bare Cu(111), reaction Mo(PhEt)2 → MoC8H10* + C8H10* (Mo(PhEt)2 = bis(ethylbenzene)molybdenum), 1.48 nm² cell by RPBE//r2SCAN+rVV10 (remark: not checked against measurements; a structure isn't fully relaxed) -> reaction energy from the separated reactants to the adsorbed products, with the surface annealed 1.04 eV
amorphous HfO2 with 6.7 F per nm², reaction MoO2Cl2 → MoO2Cl* + Cl*, 1.19 nm² cell by rev-vdW-DF2//r2SCAN+rVV10 (remark: not checked against measurements; one patch of a glass that a learned potential made; the slab has a lower form) -> reaction energy to the adsorbed products, relative to the separated reactants -1.18 eV
W (110), bare, reaction WF6 → WF5* + F* at a full inhibitor layer of acetic acid (bound by AcOH → C2H3O2* + ½ H2; 7.4 per nm²), 1.48 nm² of surface per supercell by rev-vdW-DF2//r2SCAN+rVV10 (remark: not checked against measurements; the inhibitors move aside, over an unknown barrier) -> reaction energy to the adsorbed products, relative to the separated reactants 0.34 eV
Si(110):H with one Si–H bond per top-layer atom, reaction Si-H* + HfCl4 → Si-Cl* + HfHCl3, 1.25 nm² of surface per supercell by HSE06-D3(BJ)//r2SCAN+rVV10 (remark: not checked against measurements) -> reaction energy to the adsorbed products, relative to the separated reactants 0.51 eV, ΔE_rxn (separated reactants → separated products) 1.10 eV, ΔE_des (gaseous product) 0.59 eV
amorphous WO3 with 4.1 OH per nm² (a model of tungsten's native oxide), carrying the product of O-H* + Ru(tmm)(CO)3 → O-Ru(CO)3(tmm·H)*, reaction Ru(CO)3(tmm·H)* + H2 → RuH(CO)3* + tmm·H2, 1.46 nm² of surface per supercell by r2SCAN+rVV10 (remark: not checked against measurements; one patch of a glass that a learned potential made) -> reaction energy to the adsorbed products, relative to the separated reactants -0.68 eV, ΔE_rxn (separated reactants → separated products) -0.14 eV, ΔE_des (gaseous product) 0.54 eV
a-MoO3 with 4.1 OH/nm² (Mo native oxide model), reaction O-H* + HfCl4 → O-HfCl3* + HCl at a full inhibitor layer of pyridine (bound by pyridine → C5H4N* + H*; 2.0 per nm²), 1.46 nm² of surface per supercell by rev-vdW-DF2//r2SCAN+rVV10 (remark: not checked against measurements; one patch of a glass that a learned potential made) -> ΔE_rxn (separated reactants → separated products) -1.12 eV
TiN(111) surface with 1 ML of NH at the lattice positions of the next N layer, reaction N-H* + MoOCl4 → N-MoOCl3* + HCl, 0.93 nm² of surface per supercell by optB88-vdW//r2SCAN+rVV10 (remark: not checked against measurements) -> ΔE_rxn (separated reactants → separated products) -0.69 eV, ΔEr for non-interacting reactants going to non-interacting products, with the surface annealed -1.27 eV
amorphous SiO2 with 4.1 OH/nm², reaction O-H* + Y(MeCp)3 → O-Y(MeCp)2* + MeCpH (Y(MeCp)3 = tris(methylcyclopentadienyl)yttrium), 1.45 nm² of surface per supercell by rev-vdW-DF2//r2SCAN+rVV10 (remark: not checked against measurements; one patch of a glass that a learned potential made; the slab has a lower form) -> reaction energy to the adsorbed products, relative to the separated reactants -1.60 eV, ΔE_rxn (separated reactants → separated products) -0.77 eV, ΔEr for non-interacting reactants going to non-interacting products, with the surface annealed -1.30 eV, ΔE_des (gaseous product) 0.83 eV
disordered RuO2 layer on Ru(0001), with 3.8 OH per nm² (a model of ruthenium's native oxide), carrying the product of MoCl5 → MoCl4* + Cl*, reaction MoCl4* + H2 → MoHCl3* + HCl, 1.57 nm² cell by RPBE//r2SCAN+rVV10 (remark: not checked against measurements; its electronic state is in doubt; one patch of a glass that a learned potential made; the precursor's own reaction is doubtful) -> reaction energy to the adsorbed products, relative to the separated reactants 1.07 eV, ΔE_rxn (separated reactants → separated products) 1.12 eV, ΔE_des (gaseous product) 0.05 eV
Pt (111), bare, reaction [C4H9O3P]H* + HfCl4 → [C4H9O3P]HfCl3* + HCl at a full inhibitor layer of butylphosphonic acid (bound by BuPO3H2 → PC4H10O3* + ½ H2; 4.8 per nm²), 1.67 nm² of surface per supercell by r2SCAN+rVV10 (remark: not checked against measurements) -> ΔE_rxn (separated reactants → separated products) -0.13 eV
Ru(0001), with a quarter layer of O in hcp hollows (2×2), reaction HfCl4 → HfCl3* + Cl* at a full inhibitor layer of butanethiol (bound by BuSH → C4H9S* + ½ H2; 5.7 per nm²), less one molecule per cell,, 1.76 nm² cell by r2SCAN+rVV10 (remark: not checked against measurements; the inhibitors move aside, over an unknown barrier; the reference layer relaxed to a lower form) -> reaction energy to the adsorbed products, relative to the separated reactants -0.87 eV
Mo (110), bare, reaction AlCl3 → AlCl2* + Cl* at a full inhibitor layer of butanethiol (bound by BuSH → C4H9S* + ½ H2; 5.9 per nm²), less one molecule per cell,, 1.54 nm² of surface per supercell by rev-vdW-DF2//r2SCAN+rVV10 (remark: not checked against measurements) -> reaction energy to the adsorbed products, relative to the separated reactants -1.76 eV
amorphous Si2N2O slab bearing NH2 (1.7 nm⁻²), OH (3.4 nm⁻²) and NH (3.4 nm⁻²), reaction O-[C3H9Si]* + Hf(NMe2)4 → O-Hf(NMe2)3* + [C3H9Si]NMe2 (Hf(NMe2)4 = tetrakis(dimethylamido)hafnium) at a full inhibitor layer of (dimethylamino)trimethylsilane (bound by SiMe3(NMe2) + H* → SiC3H9* + C2H7N; 2.5 per nm²), less one molecule per cell,, 1.18 nm² of surface per supercell by HSE06-D3(BJ)//r2SCAN+rVV10 (remark: not checked against measurements; its edge-sharing tetrahedra may be unusually reactive; one patch of a glass that a learned potential made; the slab has a lower form) -> reaction energy to the adsorbed products, relative to the separated reactants -0.18 eV, ΔE_rxn (separated reactants → separated products) -0.70 eV
amorphous Al2O3 with 7.2 OH per nm², carrying the product of O-H* + Ru(C6H6)(chd) → O-Ru(C6H6)(chd·H)*, reaction Ru(C6H6)(chd·H)* + H2 → RuH(C6H6)* + chd·H2, 1.11 nm² cell by r2SCAN+rVV10 (remark: not checked against measurements; one patch of a glass that a learned potential made; the slab has a lower form) -> reaction energy to the adsorbed products, relative to the separated reactants 0.42 eV, ΔE_rxn (separated reactants → separated products) 1.43 eV, ΔE_des (gaseous product) 1.01 eV
hydroxylated monoclinic ZrO2(-111), with 4.5 bridging OH per nm², carrying the product of Ru(C6H6)(chd) → Ru(C6H6)* + chd, reaction Ru(C6H6)* + H2 → Ru(H2)* + C6H6 (with the co-reactant's H-H bond parted), 1.33 nm² of surface per supercell by HSE06-D3(BJ)//r2SCAN+rVV10 (remark: not checked against measurements) -> ΔE_rxn (separated reactants → separated products) 1.35 eV
hydroxylated (0001) face of hexagonal wurtzite ZnO with OH in bridging positions at 5.6 groups per nm², reaction [C6H6N]* + MoO2Cl2 → Cl* + [C6H6N]MoO2Cl at a full inhibitor layer of aniline (bound by aniline + OH* → C6H6N* + H2O; 4.9 per nm²), 1.44 nm² of surface per supercell by r2SCAN+rVV10 (remark: not checked against measurements; other bonds change too; the polar slab has an unscreened field) -> ΔE_rxn (separated reactants → separated products) -0.61 eV